* K$_{2}$InGaO$_{4}$ (space group I-4, #82): r²SCAN Ga 4s electron count per atom (filled states) 0.5, occupied Ga 4s band center relative to the valence band maximum -4.71 eV, Ga 4p electron count per atom (filled states) 0.8, occupied Ga 4p band center relative to the valence band maximum -2.47 eV, O 2p electron count per atom (filled states) 5.1, occupied O 2p band center relative to the valence band maximum -1.33 eV